Simulation summary

Pt2Si3 [P-3m1] by r2SCAN → density of states within about 0.2 eV of the Fermi energy 0.408 states/eV per atom
La2PdAs2 [P63/mmc], at 1.5 GPa by LDA → density of states within about 0.2 eV of the Fermi energy 0.225 states/eV per atom
Ag2IrBr6 [Fm-3m] by TPSS → density of states within about 0.2 eV of the Fermi energy 0.708 states/eV per atom
scandium arsenide [P63/mmc] by r2SCAN → density of states within about 0.2 eV of the Fermi energy 0.138 states/eV per atom, VRH shear modulus G 61.38 GPa, polycrystalline Young's modulus (Hill) 150.2 GPa, C11 153.6 GPa, C12 53.68 GPa, C13 50.45 GPa
In2Ni3As [R-3m], in the unit cell of Mg2Ni3As by AM05 → density of states within about 0.2 eV of the Fermi energy 0.497 states/eV per atom
CaAgTe2 [P4/mmm] by TPSS → density of states within about 0.2 eV of the Fermi energy 0.513 states/eV per atom, mean Fermi speed 5.033 10⁵ m/s
LaV2 [P6/mmm] by PBEsol+U (remark: not the ground state; doubtful) → density of states within about 0.2 eV of the Fermi energy 1.609 states/eV per atom, mean Fermi speed 2.627 10⁵ m/s
Ta3Ni [Pm-3n], in the unit cell of Ta3Ru by PBEsol (remark: doubtful: the average over energy may be far from the value at the Fermi level itself, and can even change the other way) → density of states within about 0.2 eV of the Fermi energy 1.011 states/eV per atom